Ni at the Σ3 symmetric tilt boundary with (112) boundary plane and [1-10] tilt axis in fcc Rh, one impurity atom per 0.71 nm² by DFT-r2SCAN (remark: not checked against measurements) → segregation energy to the free surface, referenced to a substitutional solute in bulk Rh, most favourable site on either fracture surface (negative favours segregation) -0.30 eV